DFT results

WN(0001)/w-AlN(0001)/WN(0001) junction in short circuit with W termination of both electrodes, NiAs-structure WN strained onto a film of 8 cation planes, atomically abrupt contacts, single-domain state, plane numbering follows the polarization direction by r²SCAN+rVV10 (remark: not checked against measurements) → layer-resolved density of states at EF for cation layer 1 0.012 per eV per cation, layer-resolved density of states at EF for cation layer 2 0.0010 per eV per cation, layer-resolved density of states at EF for cation layer 3 0.00011 per eV per cation, layer-resolved density of states at EF for cation layer 4 1.7e-05 per eV per cation, layer-resolved density of states at EF for cation layer 5 9.6e-05 per eV per cation, layer-resolved density of states at EF for cation layer 6 0.00064 per eV per cation
polar tetragonal (P4mm) BaTiO3(001) slab between the (001) faces of two short-circuited platinum electrodes, 17 cation planes thick, ending in BaO, fcc Pt strained to fit the film, abrupt single-domain model, planes counted from the interface that the polarization points away from by r²SCAN+rVV10 (remark: not checked against measurements) → layer-resolved density of states at EF for cation layer 1 0.013 per eV per cation, layer-resolved density of states at EF for cation layer 2 0.024 per eV per cation, layer-resolved density of states at EF for cation layer 3 0.00031 per eV per cation, layer-resolved density of states at EF for cation layer 4 0.0016 per eV per cation, layer-resolved density of states at EF for cation layer 5 1.2e-05 per eV per cation, layer-resolved density of states at EF for cation layer 6 0.00012 per eV per cation
ferroelectric Pca2_1 Hf0.5Zr0.5O2(111) film sandwiched between Ru(0001) electrodes under short-circuit conditions, 6 cation planes thick, ordered alloy, hcp Ru strained to fit the film, abrupt single-domain model, polarization counted from cubic fluorite, with Nb in place of all the outermost cations and 1/2 O added for each outermost cation at its top interface, polarized away from the top interface, planes counted from the interface that the polarization points away from by r²SCAN+rVV10 (remark: not checked against measurements) → layer-resolved density of states at EF for cation layer 1 0.17 per eV per cation, layer-resolved density of states at EF for cation layer 2 0.0061 per eV per cation, layer-resolved density of states at EF for cation layer 3 0.00030 per eV per cation, layer-resolved density of states at EF for cation layer 4 0.00035 per eV per cation, layer-resolved density of states at EF for cation layer 5 0.0064 per eV per cation, layer-resolved density of states at EF for cation layer 6 0.13 per eV per cation
ferroelectric Pca2_1 Hf0.5Zr0.5O2(001) film sandwiched between Hf(0001) electrodes under short-circuit conditions, 8 cation planes thick, ordered alloy, hcp Hf strained to fit the film, abrupt single-domain model, polarization counted from cubic fluorite, planes counted from the interface that the polarization points away from by r²SCAN+rVV10 (remark: not checked against measurements; the electrode is strained by up to 5.1%) → layer-resolved density of states at EF for cation layer 1 0.085 per eV per cation, layer-resolved density of states at EF for cation layer 2 0.0039 per eV per cation, layer-resolved density of states at EF for cation layer 3 0.00047 per eV per cation, layer-resolved density of states at EF for cation layer 4 5.5e-05 per eV per cation, layer-resolved density of states at EF for cation layer 5 0.00014 per eV per cation, layer-resolved density of states at EF for cation layer 6 0.0019 per eV per cation
MFM capacitor at V = 0 (film: Pca21 Hf0.5Zr0.5O2 (111), both electrodes: MoN (0001) with N termination), 6 cation planes thick, ordered alloy, NiAs-type MoN strained to fit the film, abrupt single-domain model, polarization counted from cubic fluorite, planes counted from the interface that the polarization points away from by r²SCAN+rVV10 (remark: not checked against measurements; the electrode is strained by up to 5.4%; an electrode reconstructed) → layer-resolved density of states at EF for cation layer 1 0.016 per eV per cation, layer-resolved density of states at EF for cation layer 2 0.0013 per eV per cation, layer-resolved density of states at EF for cation layer 3 7.7e-05 per eV per cation, layer-resolved density of states at EF for cation layer 4 1.4e-05 per eV per cation, layer-resolved density of states at EF for cation layer 5 0.00018 per eV per cation, layer-resolved density of states at EF for cation layer 6 0.0040 per eV per cation
a shorted capacitor of wurtzite AlN (0001) between Hf(0001) electrodes, 8 cation planes thick, hcp Hf strained to fit the film, single domain, planes counted from the interface that the polarization points away from by r²SCAN+rVV10 (remark: not checked against measurements; an interface reacted) → layer-resolved density of states at EF for cation layer 1 0.062 per eV per cation, layer-resolved density of states at EF for cation layer 2 0.0042 per eV per cation, layer-resolved density of states at EF for cation layer 3 0.00027 per eV per cation, layer-resolved density of states at EF for cation layer 4 3.1e-05 per eV per cation, layer-resolved density of states at EF for cation layer 5 8.1e-05 per eV per cation, layer-resolved density of states at EF for cation layer 6 0.00064 per eV per cation
a shorted capacitor of polar (Pca21) ZrO2 (001) between Mo-ended MoN(0001) electrodes, 8 cation planes thick, NiAs-type MoN strained to fit the film, abrupt single-domain model, polarization counted from cubic fluorite, planes counted from the interface that the polarization points away from by r²SCAN+rVV10 (remark: not checked against measurements; the electrode is strained by up to 7.6%) → layer-resolved density of states at EF for cation layer 1 0.049 per eV per cation, layer-resolved density of states at EF for cation layer 2 0.0036 per eV per cation, layer-resolved density of states at EF for cation layer 3 0.00022 per eV per cation, layer-resolved density of states at EF for cation layer 4 1.4e-05 per eV per cation, layer-resolved density of states at EF for cation layer 5 4.9e-05 per eV per cation, layer-resolved density of states at EF for cation layer 6 0.00033 per eV per cation
capacitor stack at 0 V (film: wurtzite AlN (0001), both electrodes: Ru (0001)), 8 cation planes thick, hcp Ru strained to fit the film, abrupt single-domain model, planes counted from the interface that the polarization points away from by r²SCAN+rVV10 (remark: not checked against measurements) → layer-resolved density of states at EF for cation layer 1 0.0063 per eV per cation, layer-resolved density of states at EF for cation layer 2 0.00060 per eV per cation, layer-resolved density of states at EF for cation layer 3 6e-05 per eV per cation, layer-resolved density of states at EF for cation layer 4 1.2e-05 per eV per cation, layer-resolved density of states at EF for cation layer 5 2.5e-05 per eV per cation, layer-resolved density of states at EF for cation layer 6 0.00036 per eV per cation
TiB2(0001)/w-Al0.67Sc0.33N(0001)/TiB2(0001) junction in short circuit with B termination of both electrodes, 8 cation planes thick, ordered alloy with zigzag chains of the rarer cation, AlB2-type TiB2 strained to fit the film, abrupt single-domain model, planes counted from the interface that the polarization points away from by r²SCAN+rVV10 (remark: not checked against measurements; the electrode is strained by up to 6.8%; an electrode reconstructed) → layer-resolved density of states at EF for cation layer 1 0.016 per eV per cation, layer-resolved density of states at EF for cation layer 2 0.0014 per eV per cation, layer-resolved density of states at EF for cation layer 3 0.00019 per eV per cation, layer-resolved density of states at EF for cation layer 4 4.2e-05 per eV per cation, layer-resolved density of states at EF for cation layer 5 0.00033 per eV per cation, layer-resolved density of states at EF for cation layer 6 0.00090 per eV per cation
wurtzite-type AlN(0001) capacitor with Si-terminated CoSi2(111) electrodes at zero bias, 8 cation planes thick, fluorite-type CoSi2 strained to fit the film, abrupt single-domain model, planes counted from the interface that the polarization points away from by r²SCAN+rVV10 (remark: not checked against measurements; an electrode reconstructed) → layer-resolved density of states at EF for cation layer 1 0.0018 per eV per cation, layer-resolved density of states at EF for cation layer 2 0.00016 per eV per cation, layer-resolved density of states at EF for cation layer 3 1.6e-05 per eV per cation, layer-resolved density of states at EF for cation layer 4 4.3e-06 per eV per cation, layer-resolved density of states at EF for cation layer 5 5.9e-05 per eV per cation, layer-resolved density of states at EF for cation layer 6 0.00046 per eV per cation
MFM capacitor at V = 0 (film: Pca21 HfO2 (001), both electrodes: NbN (111) with N termination), t = 8 cation layers, B1 NbN strain-matched to the film, abrupt monodomain model, P = 0 for cubic fluorite, P pointing from the first layer to the last by r²SCAN+rVV10 (remark: not checked against measurements; an electrode reconstructed) → layer-resolved density of states at EF for cation layer 1 0.0016 per eV per cation, layer-resolved density of states at EF for cation layer 2 0.00010 per eV per cation, layer-resolved density of states at EF for cation layer 3 8.3e-06 per eV per cation, layer-resolved density of states at EF for cation layer 4 1.2e-06 per eV per cation, layer-resolved density of states at EF for cation layer 5 7.3e-06 per eV per cation, layer-resolved density of states at EF for cation layer 6 7.2e-05 per eV per cation
MFM capacitor at V = 0 (film: Pca21 HfO2 (001), both electrodes: RuO2 (100) with O termination), 8 cation planes thick, rutile RuO2 strained to fit the film, abrupt single-domain model, polarization counted from cubic fluorite, planes counted from the interface that the polarization points away from by r²SCAN+rVV10 (remark: not checked against measurements; an electrode reconstructed) → layer-resolved density of states at EF for cation layer 1 0.065 per eV per cation, layer-resolved density of states at EF for cation layer 2 0.0041 per eV per cation, layer-resolved density of states at EF for cation layer 3 0.00052 per eV per cation, layer-resolved density of states at EF for cation layer 4 4.1e-05 per eV per cation, layer-resolved density of states at EF for cation layer 5 2e-05 per eV per cation, layer-resolved density of states at EF for cation layer 6 0.00018 per eV per cation
MFM capacitor at V = 0 (film: Pca21 HfO2 (111), both electrodes: MoN (0001) with N termination), t = 6 cation planes, MoN (NiAs type) strained to film, abrupt, single-domain, P relative to Fm-3m fluorite, planes numbered along +P by r²SCAN+rVV10 (remark: not checked against measurements; the electrode is strained by up to 5.9%; an electrode reconstructed) → layer-resolved density of states at EF for cation layer 1 0.026 per eV per cation, layer-resolved density of states at EF for cation layer 2 0.0019 per eV per cation, layer-resolved density of states at EF for cation layer 3 0.00012 per eV per cation, layer-resolved density of states at EF for cation layer 4 1.8e-05 per eV per cation, layer-resolved density of states at EF for cation layer 5 0.00019 per eV per cation, layer-resolved density of states at EF for cation layer 6 0.0042 per eV per cation
a shorted capacitor of tetragonal (P4mm) BaTiO3 (001) between V(001) electrodes, 17 cation planes thick, ending in TiO2, bcc V strained to fit the film, abrupt single-domain model, planes counted from the interface that the polarization points away from by r²SCAN+rVV10 (remark: not checked against measurements; the electrode is strained by up to 5.9%) → layer-resolved density of states at EF for cation layer 1 1.1 per eV per cation, layer-resolved density of states at EF for cation layer 2 0.0089 per eV per cation, layer-resolved density of states at EF for cation layer 3 0.12 per eV per cation, layer-resolved density of states at EF for cation layer 4 0.0013 per eV per cation, layer-resolved density of states at EF for cation layer 5 0.031 per eV per cation, layer-resolved density of states at EF for cation layer 6 0.00042 per eV per cation
a shorted capacitor of wurtzite AlN (0001) between SrO-ended SrNbO3(001) electrodes, 8 cation planes thick, cubic perovskite SrNbO3 strained to fit the film, abrupt single-domain model, planes counted from the interface that the polarization points away from by r²SCAN+rVV10 (remark: not checked against measurements; the electrode is strained by up to 5.7%; an electrode reconstructed) → layer-resolved density of states at EF for cation layer 1 1.5e-05 per eV per cation, layer-resolved density of states at EF for cation layer 2 3.2e-06 per eV per cation, layer-resolved density of states at EF for cation layer 3 5.4e-06 per eV per cation, layer-resolved density of states at EF for cation layer 4 2.9e-05 per eV per cation, layer-resolved density of states at EF for cation layer 5 0.00032 per eV per cation, layer-resolved density of states at EF for cation layer 6 0.0015 per eV per cation
polar tetragonal (P4mm) PbZr0.5Ti0.5O3(001) slab between the (001) faces of two short-circuited copper electrodes, 17 cation planes thick, ending in PbO, ordered alloy, fcc Cu strained to fit the film, single domain, planes counted from the interface that the polarization points away from by r²SCAN+rVV10 (remark: not checked against measurements; an interface reacted) → layer-resolved density of states at EF for cation layer 1 0.061 per eV per cation, layer-resolved density of states at EF for cation layer 2 0.022 per eV per cation, layer-resolved density of states at EF for cation layer 3 0.0020 per eV per cation, layer-resolved density of states at EF for cation layer 4 0.00052 per eV per cation, layer-resolved density of states at EF for cation layer 5 9.2e-05 per eV per cation, layer-resolved density of states at EF for cation layer 6 1.8e-05 per eV per cation
short-circuited Mo(110)/HfO2(100)/Mo(110) capacitor with a tetragonal (P42/nmc) film, 8 cation planes thick, clamped to the polar phase's lattice, pseudocubic indices, fourfold axis in the plane along the polar phase's long axis, bcc Mo strained to fit the film, abrupt single-domain model, planes counted from an interface, mean of both sides by r²SCAN+rVV10 (remark: not checked against measurements) → layer-resolved density of states at EF for cation layer 1 0.165 per eV per cation, layer-resolved density of states at EF for cation layer 2 0.011 per eV per cation, layer-resolved density of states at EF for cation layer 3 0.000705 per eV per cation, layer-resolved density of states at EF for cation layer 4 5.6e-05 per eV per cation
polar tetragonal (P4mm) BaTiO3(001) slab between the (001) faces of two short-circuited chromium electrodes, 17 cation planes thick, ending in TiO2, bcc Cr strained to fit the film, abrupt single-domain model, planes counted from the interface that the polarization points away from by r²SCAN+rVV10 (remark: not checked against measurements) → layer-resolved density of states at EF for cation layer 1 0.46 per eV per cation, layer-resolved density of states at EF for cation layer 2 0.0077 per eV per cation, layer-resolved density of states at EF for cation layer 3 0.020 per eV per cation, layer-resolved density of states at EF for cation layer 4 0.00040 per eV per cation, layer-resolved density of states at EF for cation layer 5 0.0015 per eV per cation, layer-resolved density of states at EF for cation layer 6 2.2e-05 per eV per cation
polar tetragonal (P4mm) PbTiO3(001) slab between the (001) faces of two short-circuited aluminum electrodes, 17 cation planes thick, ending in TiO2, fcc Al strained to fit the film, abrupt single-domain model, planes counted from the interface that the polarization points away from by r²SCAN+rVV10 (remark: not checked against measurements) → layer-resolved density of states at EF for cation layer 1 0.30 per eV per cation, layer-resolved density of states at EF for cation layer 2 0.0065 per eV per cation, layer-resolved density of states at EF for cation layer 3 0.32 per eV per cation, layer-resolved density of states at EF for cation layer 4 0.0029 per eV per cation, layer-resolved density of states at EF for cation layer 5 0.25 per eV per cation, layer-resolved density of states at EF for cation layer 6 0.0023 per eV per cation
w-Zn0.67Mg0.33O(0001) capacitor (Al(111) electrodes, shorted, V = 0), 8 cation planes thick, ordered alloy with zigzag chains of the rarer cation, fcc Al strained to fit the film, single domain, planes counted from the interface that the polarization points away from by r²SCAN+rVV10 (remark: not checked against measurements; an electrode reconstructed; an interface reacted) → layer-resolved density of states at EF for cation layer 1 0.17 per eV per cation, layer-resolved density of states at EF for cation layer 2 0.0085 per eV per cation, layer-resolved density of states at EF for cation layer 3 0.0016 per eV per cation, layer-resolved density of states at EF for cation layer 4 0.00096 per eV per cation, layer-resolved density of states at EF for cation layer 5 0.0012 per eV per cation, layer-resolved density of states at EF for cation layer 6 0.0044 per eV per cation
short-circuited thin-film capacitor of (001)-oriented P4mm BaTiO3 contacted by the SrO planes of two SrRuO3(001) electrodes, 17 cation planes thick, ending in TiO2, cubic perovskite SrRuO3 strained to fit the film, abrupt single-domain model, with Hf in place of all the outermost cations at its top interface, polarized away from the top interface, planes counted from the interface that the polarization points away from by r²SCAN+rVV10 (remark: not checked against measurements) → layer-resolved density of states at EF for cation layer 1 0.017 per eV per cation, layer-resolved density of states at EF for cation layer 2 0.00078 per eV per cation, layer-resolved density of states at EF for cation layer 3 0.00057 per eV per cation, layer-resolved density of states at EF for cation layer 4 1.4e-05 per eV per cation, layer-resolved density of states at EF for cation layer 5 2.7e-05 per eV per cation, layer-resolved density of states at EF for cation layer 6 5.1e-07 per eV per cation
polar tetragonal (P4mm) PbZr0.5Ti0.5O3(001) slab between the (001) faces of two short-circuited aluminum electrodes, 17 cation planes thick, ending in (Zr,Ti)O2, ordered alloy, fcc Al strained to fit the film, abrupt single-domain model, planes counted from the interface that the polarization points away from by r²SCAN+rVV10 (remark: not checked against measurements) → layer-resolved density of states at EF for cation layer 1 0.15 per eV per cation, layer-resolved density of states at EF for cation layer 2 0.0088 per eV per cation, layer-resolved density of states at EF for cation layer 3 0.21 per eV per cation, layer-resolved density of states at EF for cation layer 4 0.0025 per eV per cation, layer-resolved density of states at EF for cation layer 5 0.072 per eV per cation, layer-resolved density of states at EF for cation layer 6 0.00028 per eV per cation
a shorted capacitor of wurtzite Al0.67Sc0.33N (0001) between Pt(111) electrodes, 8 cation planes thick, ordered alloy with zigzag chains of the rarer cation, fcc Pt strained to fit the film, abrupt single-domain model, with 1/3 N removed and 1/3 O added for each outermost cation at its top interface, polarized toward the top interface, planes counted from the interface that the polarization points away from by r²SCAN+rVV10 (remark: not checked against measurements) → layer-resolved density of states at EF for cation layer 1 0.021 per eV per cation, layer-resolved density of states at EF for cation layer 2 0.0029 per eV per cation, layer-resolved density of states at EF for cation layer 3 0.00033 per eV per cation, layer-resolved density of states at EF for cation layer 4 7.1e-05 per eV per cation, layer-resolved density of states at EF for cation layer 5 8.5e-05 per eV per cation, layer-resolved density of states at EF for cation layer 6 0.00049 per eV per cation
ferroelectric Pca2_1 ZrO2(001) film sandwiched between Ru(0001) electrodes under short-circuit conditions, 8 cation planes thick, hcp Ru strained to fit the film, abrupt single-domain model, polarization counted from cubic fluorite, planes counted from the interface that the polarization points away from by r²SCAN+rVV10 (remark: not checked against measurements; the electrode is strained by up to 5.5%) → layer-resolved density of states at EF for cation layer 1 0.055 per eV per cation, layer-resolved density of states at EF for cation layer 2 0.0031 per eV per cation, layer-resolved density of states at EF for cation layer 3 0.00018 per eV per cation, layer-resolved density of states at EF for cation layer 4 1.6e-05 per eV per cation, layer-resolved density of states at EF for cation layer 5 4.5e-05 per eV per cation, layer-resolved density of states at EF for cation layer 6 0.00053 per eV per cation